First-principles data

We ran r2SCAN+U on CrCsF3 [I4/mcm, tetragonal] and found that its formation energy from the elements is -2.9 eV/atom.